At the r²SCAN level, HfZr3C2 [Imm2, #44] shows a magnetic moment of 0.00 μB/atom.

At the r²SCAN+rVV10 level, AuSb4P5 [P2, #3] shows a magnetic moment of 0.00 μB/atom.

At the HSE level, AgHg6InSi4O4F24 [P1, #1] shows a calculated band gap of 1.88 eV.

According to r²SCAN+rVV10, BiNbO5 [P31] has a formation energy of -1.89 eV/atom.

According to r²SCAN, Ga2MoO6 [Pbcn, #60] has a volume of 10.2 Å³/atom.

At the r²SCAN+U level, Cu3Be2O5 [P42/mmc, #131] shows a shear modulus of 42 GPa and a Young's modulus of 117 GPa.

At the r²SCAN+DMFT at 600 K with U = 4 eV and J = 0.53 eV level, orthorhombic perovskite SrTcO3 [Pnma, #62] (u: 4.0, j: 0.53, double counting: following, bands: r2scan, kelvin: 600) shows a magnetic ions' share of the states at the poorer edge of the gap by DMFT, taken as 0 if there is no gap or a wide band sets it of 72 %.

According to r²SCAN, Hf2Ni3Si4 [Cmce, #64] has a formation energy of -0.76 eV/atom.

According to r²SCAN+rVV10, SrHgSn [P3m1, #156] has a volume of 30.5 Å³/atom.

At the r²SCAN+rVV10 level, CuSc2O3(TeO3) [Pc, #7] shows a calculated band gap of 1.50 eV.

At the r²SCAN level, Zr2WN4 [P21/m] shows a formation energy of -1.29 eV/atom.

According to r²SCAN, TiMnGe(11-21) [P-62m, #189] has a surface energy of 1.69 J/m2.